Computed values

| compound | space group | system | method | result |
|---|---|---|---|---|
| Fe2Co2Al | R-3m | - | r2SCAN meta-GGA | K<sub>0</sub> 175 GPa |
| ordered Cd<sub>0.875</sub>Zn<sub>0.125</sub>In<sub>2</sub>Br<sub>4</sub> | C2/m | - | HSEsol | E<sub>form</sub> -0.8 eV atom⁻¹ |
| MnFe4 | Fmmm | (117) surface | r2SCAN meta-GGA | work function Φ 4.3 eV |
| Y2HfN3 | P-3m1 | (10-12) surface | r2SCAN meta-GGA | surface formation energy 1.3 J m⁻² |